Simulation summary

Formula, Space group, Case, Theory, Remark, Result
tetragonal Sc2HfIr3, No. 123, "(110)-oriented surface, 6.6 Å thick layer", vdW-DF-cx, doubtful: it includes the strain energy of another functional's geometry, surface energy 2.4 J/m²
trigonal InGaAlN3, No. 156, "neutral Al antisite on the Ga site (AlGa), vs. pure elements, 24 atoms/cell", LDA, doubtful: it includes the strain energy of another functional's geometry, defect formation energy -1.8 eV